First-principles data

- substitutional nitrogen impurity (N_O) in amorphous In-Ga-Zn-O of composition In:Ga:Zn = 1:4:1, at an O site with original Ga–O bond lengths of 1.85, 1.91 and 2.01 Å: HSE06 (relaxed in HSE06) (remark: a learned potential made the glass; not checked against measurements, and a related check on crystals missed; one site in one model; includes a lasting rearrangement of the glass) defect correlation energy U_eff -0.84 eV
- amorphous In-Ga-Zn oxide (In:Ga:Zn = 3:1:1), O atom (bonded to 2 In and 1 Ga; 1.59 Å from the defect) at interstitial H (charge -1; as a hydroxyl; nearest metals Ga at 2.4 Å, Zn at 2.5 Å, In at 2.6 Å, In at 2.8 Å and In at 2.9 Å): DFT-r2SCAN (remark: not checked against measurements; a learned potential made the glass; it may ionize in a larger cell; metals trap two of the electrons, and in HSE06 such forms are almost never as stable as charge +1; includes a lasting rearrangement of the glass; without the cell's charged background, about 0.2 eV higher per unit of positive charge; with the core hole its sign may differ) O 1s binding energy shift in the initial-state approximation, relative to the O mean in the pristine film 0.44 eV, defect-induced initial-state shift in the O 1s binding energy of the same atom 0.36 eV
- bare Cu(111), C atom (in C2H5; bonded to 3 H and C; one of 2 alike) of the adsorbed product of the step ZnEt* → Zn* + Et* (earlier: ZnEt2 dissociates at its bond to Et), coverage 1.14 per nm²: r2SCAN ΔSCF on r2SCAN+rVV10 geometries (remark: not checked against measurements; the product may have lower forms) ΔBE (C 1s, adsorbate-free surface WF added) vs. C bonded to 3 H and C in DEZn gas -1.12 eV, initial-state part of the C 1s shift (relative to C bonded to 3 H and C in gaseous ZnEt2, after adding the adsorbate-free surface's work function) 1.26 eV, final-state (screening) part of the C 1s shift (relative to C bonded to 3 H and C in gaseous ZnEt2, after adding the adsorbate-free surface's work function) -2.38 eV
- diamond cubic silicon, substitutional Te adjacent to substitutional Ga, charge 0, spin 1/2, about C3v symmetry, nucleus: Ga with 3 Si at 2.37 Å and 1 Te at 2.72 Å, part of the defect, 4.32 Å from the atom with the most spin: PBEsol on HSE06 geometries (remark: the cell is far too small for this state; sensitive to the k-mesh; the isotropic part lacks core polarization) ⁶⁹Ga isotropic hyperfine coupling 16.2 MHz, axial hyperfine coupling constant b of ⁶⁹Ga (with A∥ = a + 2b) 3.60 MHz
- β-Si₃N₄(0001) with surface densities of 6.0 nm⁻² for NH₂ and 6.0 nm⁻² for NH, band of the rock of NH2 bonded to two Si (one mode per cell) at the reacting site after the step N-MoF5* + N2H4 → N-MoF4(NHNH2)* + HF (earlier: MoF6 binds at N-H and loses F as HF; one surface proton had also moved), simulation cell of 1.5 nm²: DFT-PBEsol (remark: not checked against measurements; the product may have lower forms; less sure, as it couples to atoms that were held; rough, from few k-points) absolute IR intensity A per cell (E ∥ surface, both directions summed) 52 km/mol
- 4H-silicon carbide, P at the Si position adjacent to Be at the Si position, 4H polytype, charge 0, C1 symmetry, local vibrational mode: the 3rd highest of 3, mainly a stretch of C-Be, in a phonon gap: DFT-r2SCAN (remark: its lab check passed, but had no case like this) isotopic shift Δω in the harmonic approximation (¹³C relative to ¹²C at a site 1.78 Å from the P of the defect) -13.9 cm-1
- MoO₂Cl₂* dissociation into MoOCl₂* and O* on Si-terminated Mo₃Si(110) with 14.8 preadsorbed H atoms per nm², A = 1.35 nm²: harmonic transition-state theory on RPBE//rev-vdW-DF2 (remark: the layer rearranges into a higher form than its reference, and a lower one may exist; a lower path, on which other bonds change too, may exist; may be too fast, as any rise to the separated fragments isn't counted) log10 of the probability of reaction per impinging gas molecule at 300 °C, provided the layer does not block it -9.3
- amorphous Ga-Zn-O with Ga:Zn = 1:2, O atom (neighbours Ga at 1.85 Å (which has 4 O), Ga at 1.88 Å (4 O), Zn at 1.97 Å (4 O); 2.4 Å from the defect) at interstitial H (charge -1; as H on metal; nearest metals Zn at 1.6 Å, Zn at 2.0 Å, Zn at 2.4 Å, Ga at 2.5 Å and Ga at 2.9 Å): HSE06 ΔSCF on r2SCAN geometries (remark: not checked against measurements; a learned potential made the glass; usually not the lowest form at this charge; includes a lasting rearrangement of the glass; without the cell's charged background, about 0.2 eV higher per unit of positive charge) O 1s core-level shift (CLS) from the mean O binding energy in the pristine film -0.16 eV
- TaSi2 [P6222], Sn on Si's site: DFT-r2SCAN (remark: not checked against measurements) solution energy of Sn relative to bulk Sn and bulk Si 1.72 eV
- amorphous Ga-Zn-O with Ga:Zn = 5:1, Ga atom (bonded to 4 O; 3.94 Å from the defect) at an O vacancy (charge +2; the missing O was bonded to 3 Ga; nearest metals Ga at 1.9 Å, Ga at 2.2 Å, Ga at 2.3 Å, Ga at 3.0 Å and Ga at 3.5 Å): DFT-r2SCAN (remark: not checked against measurements; a learned potential made the glass; without the cell's charged background, about 0.2 eV higher per unit of positive charge; with the core hole its sign may differ) Ga 1s binding energy shift in the initial-state approximation, relative to the Ga mean in the pristine film -0.09 eV, defect-induced initial-state shift in the Ga 1s binding energy of the same atom -0.09 eV
- amorphous In-Zn-O with In:Zn = 1:3, O atom (bonded to 3 In; 2.91 Å from the defect) at an O vacancy holding two H (charge +2; as one H on metal and a hydroxyl; the missing O was bonded to 1 In and 3 Zn; nearest metals In at 1.9 Å, Zn at 2.2 Å, Zn at 2.2 Å, Zn at 2.3 Å and In at 3.3 Å): DFT-r2SCAN (remark: not checked against measurements; a learned potential made the glass; without the cell's charged background, about 0.2 eV higher per unit of positive charge; with the core hole its sign may differ) O 1s binding energy shift in the initial-state approximation, relative to the O mean in the pristine film -0.23 eV, defect-induced initial-state shift in the O 1s binding energy of the same atom 0.09 eV
- amorphous WSi₂ with one added Zr atom, starting positions at the largest voids, after relaxation, mean over sites: RPBE on r2SCAN geometries (remark: the same calculation in r2SCAN missed its lab check; a learned potential made the glass; the glass settled further at some sites; single hops understate the barrier to diffusion) smallest single-jump activation barrier 1.52 eV, saddle-point energy of the lowest-barrier hop relative to bulk Zr 0.42 eV